Calculated properties

dissociation of SiF₄* into SiF₃* and F* on the Si-terminated (112) surface of tetragonal WSi₂ precovered with 9.6 F atoms/nm², periodic surface cell of 1.24 square nanometres | harmonic transition-state theory on optB88-vdW//rev-vdW-DF2 (remark: the same calculation in rev-vdW-DF2 missed its lab check on clean surfaces' barriers; the surface itself rearranges; the layer rearranges into a higher form than its reference, and a lower one may exist; an adsorbed state may be short-lived; may include a further rebuilding of the surface) | log10 of the backward rate constant in site⁻¹ s⁻¹ at 300 °C and unit coverages: 0.1
surface reaction MoCl₄_ads + Si_ads → MoCl₃_ads + SiCl_ads on Si-terminated Mo₅Si₃(110) | harmonic transition-state theory on RPBE//rev-vdW-DF2 (remark: the barrier may be far too high, as the path may not begin at the reactant's lowest pose; the path may not begin at the reactant's pose) | log10 of the backward rate constant in site⁻¹ s⁻¹ at 300 °C and unit coverages: -5.4
reaction Ir(cod)(Cp)* → Ir(cyclo[CH₂CH₂CHCHCH₂CHCHCH])(Cp)* + H* on Ir(100), cod: 1,5-cyclooctadiene | harmonic transition-state theory on optB88-vdW//rev-vdW-DF2 (remark: the same calculation in rev-vdW-DF2 missed its lab check on barriers; an adsorbate's ring lies on the surface, and has nearly left its metal) | log10 of the backward rate constant in site⁻¹ s⁻¹ at 300 °C and unit coverages: -19.8
H₂O* + F* -> HF* + OH* on Al/Cu-terminated η2 CuAl (001) (lattice parameters b < c < a) | harmonic transition-state theory on optB88-vdW//rev-vdW-DF2 (remark: the same calculation in rev-vdW-DF2 missed its lab check on barriers) | log10 of the backward rate constant in site⁻¹ s⁻¹ at 300 °C and unit coverages: 11.7
reaction Si3H8* → SiH3SiH2SiH2* + H* on Si-terminated IrSi(011) (axes b < a < c) precovered with 4.4 PF3 per nm², periodic surface cell of 1.57 square nanometres | harmonic transition-state theory on RPBE//rev-vdW-DF2 | log10 of the backward rate constant in site⁻¹ s⁻¹ at 300 °C and unit coverages: 2.9 | decadic logarithm of the reactive sticking coefficient at 300 °C in the absence of blocking by the layer: -25.1
reaction CoCl2* + Si* → CoCl* + SiCl* on Co/Si-terminated CoSi(100) precovered with 13.7 Si per nm², periodic surface cell of 1.17 square nanometres | harmonic transition-state theory on optB88-vdW//rev-vdW-DF2 (remark: the same calculation in rev-vdW-DF2 missed its lab check on clean surfaces' barriers; the surface itself rearranges; the layer rearranges into a higher form than its reference, and a lower one may exist; the barrier may be too high, as the path starts above the reactants' lowest state; a lower path, on which other bonds change too, may exist; the path may rise further; the barrier may be too low, as DFT didn't follow the whole path; only an estimate, as no saddle converged) | log10 of the backward rate constant in site⁻¹ s⁻¹ at 300 °C and unit coverages: -3.3
the reaction Ni(tmeda)Cl2* + Al(CH3)3* → Ni(tmeda)Cl* + Al(CH3)3Cl* on Ni(111), tmeda: tetramethylethylenediamine | harmonic transition-state theory on rev-vdW-DF2 (remark: this method missed its lab check on barriers; a bond is so stretched that an adsorbate may be little more than its pieces; the path may rise further; only an estimate, as no saddle converged) | log10 of the backward rate constant in site⁻¹ s⁻¹ at 300 °C and unit coverages: 5.2
the reaction HCl* → Cl* + H* on Ru/Si-terminated CsCl-type RuSi(110) precovered with 8.2 Cl per nm², 0.97 nm² cell | harmonic transition-state theory on optB88-vdW//rev-vdW-DF2 (remark: the same calculation in rev-vdW-DF2 missed its lab check on clean surfaces' barriers; the surface itself rearranges; the layer rearranges into a higher form than its reference, and a lower one may exist; the layer rearranges into a lower form than its reference; the layer has a lower arrangement that the search missed; the search may have missed a lower arrangement of the layer) | log10 of the backward rate constant in site⁻¹ s⁻¹ at 300 °C and unit coverages: 12.2